Simulation summary

Compound  Space group  Case  Method  Result
tetragonal SrRuRhSi2(100) surface  I-4m2, tetragonal  4.2 Å thick layer  PET-MAD-S 1.6 (machine-learned potential)  surface energy 1.8 J/m2
tetragonal MgCdZn2O4  I-42m, tetragonal  neutral vacancy on the Mg sublattice (V_{Mg}), calculated in a cell of 32 atoms  r2SCAN  net spin moment of the cell 2 μB; largest spin moment on one atom 0.360 μB
2H-MoS2  P6_3/mmc, hexagonal  substitutional Ir on the Mo site (Ir_{Mo}), 1 in every 8 substituted  rVV10  lattice constant a 3.221 Å; lattice constant c 12.39 Å; mean distance from the doped site to its 6 nearest neighbours 2.477 Å; change in volume per atom 0.627 %
Ta3Nb4Rh  -  (110)-oriented slab, around 9 angstroms thick, outermost niobium swapped out for zirconium  HISS  work function 4.4 eV